{"compound": "a-HfO2 slab with 6.7 surface OH per nm²", "system": "reaction O-H* + LaCp3 → O-La(C5H5)2* + CpH (LaCp3 = tris(cyclopentadienyl)lanthanum) at a full inhibitor layer of aniline (bound by aniline + OH* → C6H6N* + H2O; 4.2 per nm²), surface cell area 1.19 nm², p = 10 Pa", "method": "transition-state theory on rev-vdW-DF2//r2SCAN+rVV10", "remark": "not checked against measurements; a surface atom is drawn up, over an unknown barrier; an unconfirmed saddle; one patch of a glass that a learned potential made; with estimated vibrations", "base-10 logarithm of the unimolecular rate constant from the adsorbed state in s⁻¹ at 250 °C": -12.8}
{"compound": "methylated amorphous SiO2 with 2.8 Si-CH3/nm² and 1.4 OH/nm² (model of SiOCH)", "system": "reaction O-[C3H9Si]* + Cu(hfac)2 → O-Cu(hfac)* + [C3H9Si]hfac (Cu(hfac)2 = bis(hexafluoroacetylacetonato)copper) at a full inhibitor layer of (dimethylamino)trimethylsilane (bound by SiMe3(NMe2) + H* → SiC3H9* + C2H7N; 0.7 per nm²), surface cell area 1.45 nm², p = 10 Pa", "method": "transition-state theory on ωB97M-V//r2SCAN+rVV10", "remark": "not checked against measurements; an unconfirmed saddle; crowded by its periodic images; one patch of a glass that a learned potential made; the slab may have a lower form; with estimated vibrations", "base-10 logarithm of the unimolecular rate constant from the adsorbed state in s⁻¹ at 250 °C": -6.3}
{"compound": "Cu(111) (clean surface)", "system": "reaction Ru(tmm)(CO)3 → Ru(CO)3* + tmm* (Ru(tmm)(CO)3 = tricarbonyl(trimethylenemethane)ruthenium), surface cell area 0.88 nm², p = 10 Pa", "method": "transition-state theory on rev-vdW-DF2//r2SCAN+rVV10", "remark": "this method missed its lab check on sticking probabilities; a lower, reacted state exists; crowded by its periodic images; the saddle covers only part of the step; the saddle may be that of another motion; with estimated vibrations", "base-10 logarithm of the unimolecular rate constant from the adsorbed state in s⁻¹ at 250 °C": 12.8}
{"compound": "W(110) (clean surface)", "system": "reaction SiH2(NEt2)2 → SiH2(NEt2)* + NEt2* (SiH2(NEt2)2 = bis(diethylamino)silane) at a full inhibitor layer of butanethiol (bound by BuSH → C4H9S* + ½ H2; 6.1 per nm²), less one molecule per cell,, surface cell area 1.48 nm², p = 10 Pa", "method": "transition-state theory on rev-vdW-DF2//r2SCAN+rVV10", "remark": "not checked against measurements; from a constrained structure, not a true saddle; the inhibitors move aside, over an unknown barrier; the reference layer relaxed to a lower form; the top may be a constrained point on the way into the layer; with estimated vibrations", "base-10 logarithm of the unimolecular rate constant from the adsorbed state in s⁻¹ at 250 °C": -22.8}
{"compound": "Ru(0001) (clean surface)", "system": "reaction Ru(tmm)(CO)3 → Ru(tmm)(CO)2* + CO* (Ru(tmm)(CO)3 = tricarbonyl(trimethylenemethane)ruthenium) at a full inhibitor layer of (dimethylamino)dimethyl(octyl)silane (bound by SiMe2(nOct)(NMe2) → SiC12H28N* + ½ H2; 1.9 per nm²), less one molecule per cell,, surface cell area 1.57 nm², p = 10 Pa", "method": "transition-state theory on rev-vdW-DF2//r2SCAN+rVV10", "remark": "not checked against measurements; from a constrained structure, not a true saddle; the rate leaves out the wait in a deeper state, so may be far too fast; the reference layer relaxed to a lower form; the top may be a constrained point on the way into the layer; with estimated vibrations", "base-10 logarithm of the unimolecular rate constant from the adsorbed state in s⁻¹ at 250 °C": 11.7, "common logarithm of the rate coefficient for the reverse process (per second) at 250 °C": -13.9, "decadic logarithm of the reaction probability per incident molecule at 250 °C": -3.5}
{"compound": "a-Si3N4 slab terminated by NH2 (4.3 nm⁻²) and NH (4.3 nm⁻²)", "system": "reaction Ru(acac)2(CO)2 → Ru(acac)2(CO)* + CO (Ru(acac)2(CO)2 = bis(acetylacetonato)dicarbonylruthenium), surface cell area 2.33 nm², p = 10 Pa", "method": "transition-state theory on optB88-vdW//r2SCAN+rVV10", "remark": "r2SCAN+rVV10 missed its lab check on sticking probabilities; its edge-sharing tetrahedra may be unusually reactive; one patch of a glass that a learned potential made; the saddle may be that of another motion; the slab has a lower form; with estimated vibrations", "base-10 logarithm of the unimolecular rate constant from the adsorbed state in s⁻¹ at 250 °C": -7.2}
{"compound": "bare C54-TiSi2(001)", "system": "reaction Hf(NMe2)4 → C8H23HfN4* + H* (by C-H scission; Hf(NMe2)4 = tetrakis(dimethylamido)hafnium) at a full inhibitor layer of aniline (bound by aniline → C6H6N* + H*; 4.5 per nm²), less one molecule per cell,, 1.57 nm² cell, gas at 10 Pa", "method": "transition-state theory on rev-vdW-DF2//r2SCAN+rVV10", "remark": "not checked against measurements; other bonds change too; the inhibitors move aside, over an unknown barrier; the slab has a lower form; with estimated vibrations", "base-10 logarithm of the unimolecular rate constant from the adsorbed state in s⁻¹ at 250 °C": -9.8}
{"compound": "TiN(100) (clean surface)", "system": "reaction Ru(cymene)(chd) → Ru(cymene)* + chd* (Ru(cymene)(chd) = (1,3-cyclohexadiene)(p-cymene)ruthenium) at a full inhibitor layer of aniline (bound by aniline → C6H6N* + ½ H2; 4.5 per nm²), surface cell area 1.78 nm², p = 10 Pa", "method": "transition-state theory on optB88-vdW//r2SCAN+rVV10", "remark": "not checked against measurements; a surface atom is drawn up, over an unknown barrier; from a constrained structure, not a true saddle; with estimated vibrations", "base-10 logarithm of the unimolecular rate constant from the adsorbed state in s⁻¹ at 250 °C": -45.0}